Calculated properties

Q: What does HSE06 give for an O vacancy with added S near the interface of amorphous SiO2 on amorphous InGaZnO4 (model 2) (2.3 Å into the amorphous InGaZnO4 from interface 1) (remark: one site in one model; includes a wider rearrangement of the stack; this method missed its lab check)?
A: The thermodynamic charge-state transition energy (+2/0) measured from the valence band top of amorphous InGaZnO₄ is 1.51 eV.

Q: What does r²SCAN give for the I1 stacking fault on (0001) in BN (P6₃mc)?
A: The normal displacement across the fault (positive for expansion) is -0.02 Å and the change in electron potential energy across the fault in the direction of the cation face is -0.044 eV.

Task: estimate the HSE06 ΔSCF on r²SCAN+rVV10 geometries result for a surface Ga atom (bonded to 3 O, and to Cl of the adsorbate; 1.1 Å below the adsorbate-free surface's top heavy atom) beside reacted SiHCl3 (split into Cl2HSi (on O and Zn) and Cl (on Ga)) on clean amorphous InGaZnO₄ (at a coverage of 0.86/nm²) (remark: its lab check passed, but had no case like this; one small patch, and a learned potential made the glass; other products may be lower).
Answer: ΔBE(Ga 2p3/2) vs. the substrate peak 0.69 eV

Task: estimate the ωB97M-V/SMD//B3LYP-D4 with 12 explicit outer waters and a learned potential's vibrations result for the aqueous conversion of [Cu(C5H7NO4)(H2O)]⁻ (T-shaped, singlet, ligand bound by 1 amine N and 1 carboxyl O) to [Cu(C5H7NO4)(H2O)3]⁻ (tetrahedral, singlet, ligand bound by 1 amine N) (balanced by liquid water; ligand, in any protonation state: L-glutamate) (remark: not checked against measurements; unsure by about 10 kJ/mol).
Answer: standard Gibbs free energy change at 25 °C 13.0 kJ/mol

Task: estimate the optB86b-vdW on r²SCAN geometries result for interstitial Al (Alᵢ) diffusion in TiB₂ (P6/mmm) (remark: not checked against measurements).
Answer: barrier to migration parallel to the (001) plane 2.26 eV, migration barrier in all three dimensions 2.68 eV, ΔE (true interstitial − most stable form, on a host atom's site) 2.13 eV and direct interstitial hopping barrier (no intermediate substitutional configuration) 0.14 eV

Q: What does transition-state theory on ωB97M-V//r²SCAN+rVV10 give for the reaction Si-H* + SiMe3(NMe2) → Si-SiMe3* + HNMe2 (SiMe3(NMe2) = (dimethylamino)trimethylsilane) on Si(110), with one H on each top Si atom (1.25 nm² cell, gas at 10 Pa) (remark: r2SCAN+rVV10 missed its lab check on sticking probabilities; a higher saddle may lie on the way; the saddle covers only part of the step)?
A: The Arrhenius activation energy Ea with the adsorbed state as initial state, T = 250 °C is 1.92 eV, the log10 of the forward rate constant from the adsorbed state (s⁻¹) at 250 °C is -8.4, the log10(k_−1/s⁻¹) for the reverse step at 250 °C is -2.3 and the log10 γ (γ = reaction probability per collision) at 250 °C is -21.1.

Task: estimate the DD-PBE0 on HSE06 geometries result for interstitial Cu in monoclinic HfO₂ (P2₁/c) (0 charge state, S = 1/2, symmetry close to C1) (remark: this charge is never the stable one).
Answer: net unpaired spin on all copper atoms combined 0.26 electrons, net unpaired spin on all hafnium atoms combined 0.38 electrons and net unpaired spin on all oxygen atoms combined 0.36 electrons

Q: What does harmonic transition-state theory on rev-vdW-DF2 give for the dissociation of adsorbed Hf(NH₂)Br into adsorbed Hf(NH)Br and H on the Hf/N-terminated HfN(100) surface (remark: this method missed its lab check on barriers; the program warned about an electronic state; the barrier may be too low, as DFT didn't follow the whole path)?
A: The log₁₀ of the forward rate constant kf (s⁻¹) at 200 °C is 6.0, the log₁₀ of the forward rate constant kf (s⁻¹) at 300 °C is 7.2, the log₁₀ of the forward rate constant kf (s⁻¹) at 400 °C is 8.1 and the log10 of the reverse rate constant in s⁻¹ at 300 °C, per site at unit coverages is 3.0.